Computed values

[r2SCAN] a-InGaZnO4, O atom (neighbours Ga at 1.86 Å (which has 4 O), Zn at 1.97 Å (3 O), In at 2.06 Å (5 O); 2.23 Å from the defect) at an O vacancy (charge 0; the missing O was bonded to 2 Ga and 1 Zn; nearest metals In at 2.1 Å, Zn at 2.1 Å, Ga at 2.2 Å, Ga at 2.9 Å and In at 3.2 Å) (remark: such values missed their lab check; a learned potential made the glass): electric quadrupole coupling constant C_Q of the O-17 nucleus = 5.71 MHz, quadrupolar asymmetry parameter η_Q = 0.34
[r2SCAN] amorphous 2:1:1 indium-gallium-zinc oxide, O atom (bonded to 3 In and 1 Zn at 2.02 to 2.52 Å), pristine, quenched model 2 (remark: such values missed their lab check; a learned potential made the glass): electric quadrupole coupling constant C_Q of the O-17 nucleus = 3.28 MHz, quadrupolar asymmetry parameter η_Q = 0.05
[r2SCAN] amorphous 2:2:1 indium-gallium-zinc oxide, O atom (bonded to 2 In and 1 Ga at 1.84 to 2.23 Å), pristine, quenched model 8 (remark: such values missed their lab check; a learned potential made the glass): electric quadrupole coupling constant C_Q of the O-17 nucleus = 3.09 MHz, quadrupolar asymmetry parameter η_Q = 0.73
[r2SCAN with semicore states] amorphous 2:1:2 indium-gallium-zinc oxide, O atom (bonded to 1 In, 1 Ga and 2 Zn at 1.90 to 2.11 Å), pristine, quenched model 1 (remark: such values missed their lab check; a learned potential made the glass): electric quadrupole coupling constant C_Q of the O-17 nucleus = 1.41 MHz
[r2SCAN with semicore states] amorphous In-Ga-Zn oxide (In:Ga:Zn = 3:1:2), O atom (bonded to 2 In and 1 Ga at 1.85 to 2.45 Å), defect-free, quenched sample 2 (remark: such values missed their lab check; a learned potential made the glass): electric quadrupole coupling constant C_Q of the O-17 nucleus = -3.13 MHz
[LAK on r2SCAN geometries] amorphous In-Ga-Zn oxide (In:Ga:Zn = 1:3:6), O atom (bonded to 1 Ga and 3 Zn at 1.87 to 2.03 Å), defect-free, quenched sample 4 (remark: such values missed their lab check; a learned potential made the glass): electric quadrupole coupling constant C_Q of the O-17 nucleus = -1.22 MHz
[r2SCAN with semicore states] amorphous 1:1:2 indium-gallium-zinc oxide, O atom (bonded to 1 In, 1 Ga and 1 Zn at 1.82 to 2.11 Å), pristine, quenched model 5 (remark: such values missed their lab check; a learned potential made the glass): electric quadrupole coupling constant C_Q of the O-17 nucleus = 4.50 MHz